DFT results

## cubic InN, interstitial Al ($\mathrm{Al_{i}}$)
r2SCAN results
binding energy for single-Al insertion: -1.21 eV
intercalation voltage for one added Al atom: -0.40 V
volume change on inserting one Al atom: 21.5 Å³
difference in total cell magnetic moment (with minus without one interstitial Al atom): 0.00 μB

## ordered Sn$_{0.125}$Ge$_{0.875}$ in P-43m, interstitial Al ($\mathrm{Al_{i}}$)
r2SCAN results
binding energy for single-Al insertion: -2.75 eV
intercalation voltage for one added Al atom: -0.92 V
volume change on inserting one Al atom: 26.3 Å³
difference in total cell magnetic moment (with minus without one interstitial Al atom): 0.00 μB

## Hg$_4$BeSe$_5$ in I-4, interstitial Al ($\mathrm{Al_{i}}$)
r2SCAN+rVV10 results
remark: with one Hg atom pushed out of its site, may include the filling of a band, with the framework broken
binding energy for single-Al insertion: -0.55 eV

## ordered Hg$_{0.25}$Cd$_{0.75}$Te in I-42m, interstitial Al ($\mathrm{Al_{i}}$)
r2SCAN+rVV10 results
remark: may include the filling of a band
binding energy for single-Al insertion: -2.53 eV
intercalation voltage for one added Al atom: -0.84 V

## Ti3Se in Cmcm, interstitial Al
r2SCAN results
remark: with one Se atom pushed out of its site, with the framework broken
binding energy for single-Al insertion: -1.78 eV

## BaCu$_{10}$P$_4$ in C2/m, interstitial Al ($\mathrm{Al_{i}}$)
r2SCAN results
remark: with one Cu atom pushed out of its site, with the framework broken
binding energy for single-Al insertion: -0.02 eV

## Ni$_3$B in Pnma, interstitial Al ($\mathrm{Al_{i}}$)
r2SCAN results
remark: with one B atom pushed out of its site, with the framework broken
binding energy for single-Al insertion: -1.20 eV

## Fe$_5$Ga in Cmmm, interstitial Al ($\mathrm{Al_{i}}$)
r2SCAN results
remark: with one Fe atom pushed out of its site, with the framework broken
binding energy for single-Al insertion: -3.38 eV